First-principles data

crystal  symmetry  case  theory  remark  result
R-3m BaNiF6(11-20) on P21/m TiS3(001)  -  -  r2SCAN+rVV10 with HSE06 band edges  -  valence offset (film less substrate) -3.39 eV; conduction offset (film less substrate) -0.493 eV
ZrNBr on MoSe2  -  -  r2SCAN+rVV10 with HSE06 band edges  -  electron barrier from the lower sheet into the upper -0.611 eV
trigonal La₂O₂Se (011̄1) with a cubic Ca₃SnO (110) overlayer  -  -  r2SCAN+rVV10  -  work of separation 0.803 J/m²; shortest distance across 2.19 Å; interface dipole 0.0226 eV
Fm-3m PbSe(111) on Pnnm FeP2(010)  -  -  r2SCAN+rVV10  -  work of separation 0.474 J/m²; shortest distance across 2.85 Å; interface dipole -1.24 eV
orthorhombic Ag₂SO₄ (001) with a tetragonal CsAgO (101) overlayer  -  -  r2SCAN+rVV10  -  work of separation 0.432 J/m²; shortest distance across 2.24 Å; interface dipole -2.21 eV
rock-salt MgO (100) with a tetragonal Ca₄As₂O (001) overlayer  -  -  r2SCAN+rVV10  -  work of separation 0.644 J/m²; shortest distance across 2.47 Å; interface dipole 0.688 eV
Fe5Ir3  Cmmm  compare: elements  PBEsol  -  volume in PBEsol 12.62 Å³ per atom; formation energy in PBEsol 0.078 eV per atom; largest moment on an atom in PBEsol 2.74 μB
P42/nmc Nb4O5(100) on P4mm BaTiO3(110)  -  -  r2SCAN+rVV10 with HSE06 band edges  this method failed a lab check: a barrier's change between two metals on one substrate  electron barrier 0.0504 eV; hole barrier 3.23 eV
cubic TlBr (110)/cubic CsCl (110) heterojunction  -  -  r2SCAN+rVV10 with HSE06 band edges  -  valence offset (film less substrate) 1.61 eV; conduction offset (film less substrate) -3.13 eV
P-4m2 AlInP2(100) [zincblende (110)] on P4/nmm LaOF(100)  -  -  r2SCAN+rVV10 with HSE06 band edges  -  valence offset (film less substrate) 2.63 eV; conduction offset (film less substrate) -1.57 eV
hexagonal MoS₂ (0001) with a hexagonal Ti₃Se₄ (101̄0) overlayer  -  -  r2SCAN+rVV10  this method failed a lab check: work of separation  work of separation 0.633 J/m²
P-4m2 AlInP2(100) [zincblende (110)] on C2/c V2Se9(110)  -  -  r2SCAN+rVV10  -  work of separation 0.626 J/m²; shortest distance across 2.26 Å; interface dipole 0.358 eV